Calculated properties

GGA-PBEsol gives Ti3Cu [Pm-3n] an E_f of -0.1 eV atom⁻¹.
PET-OMAD-S+D3(BJ) (machine-learned potential) gives YSc2AlN4 [P2] an E_f of -1.8 eV atom⁻¹.
GGA-PBE gives TaW3Si8 [Immm] an E_f of -0.4 eV atom⁻¹.
r2SCAN+rVV10 predicts that GeTe3O [Cm] (remark: doubtful: it includes the strain energy of another functional's geometry) has an E_f of -0.2 eV atom⁻¹.
AM05 predicts that K2MoCl3Br3 [R3m] (remark: doubtful: it includes the strain energy of another functional's geometry) has an E_f of -1.4 eV atom⁻¹.
rVV10 predicts that 1T-PdSe2 [P-3m1] has an E_f of -0.3 eV atom⁻¹.
r²SCAN predicts that LaYAl2O6 [I-42m] has an E_f of -3.6 eV atom⁻¹.
rSCAN predicts that Ni6InAs [P4/mmm] (remark: doubtful: it includes the strain energy of another functional's geometry) has an E_f of -0.1 eV atom⁻¹.
GGA-PBE predicts that BaSiO2S [P4/mmm] has an E_f of -1.6 eV atom⁻¹.
revTPSS gives TiVO4 [I-4m2] (remark: doubtful: it includes the strain energy of another functional's geometry) an E_f of -2.6 eV atom⁻¹.
GGA-PBE predicts that MoTiN2 [R-3m] has an E_f of -1.2 eV atom⁻¹.
SevenNet-l3i5 (machine-learned potential) predicts that ordered SrTi0.5Zr0.5O3 [Fm-3m] has an E_f of -3.2 eV atom⁻¹.
GGA-PBE gives Bi4PO4Cl [C2/m] an E_f of -0.9 eV atom⁻¹.
PBE+U predicts that Ba2EuCd3O6 [P6322] has an E_f of -2.1 eV atom⁻¹.
GGA-PBE predicts that lithium rubidium sulphate [P63] has an E_f of -1.9 eV atom⁻¹.
r²SCAN predicts that GaAl5N6 [P3m1] (remark: doubtful: it includes the strain energy of another functional's geometry) has an E_f of -1.4 eV atom⁻¹.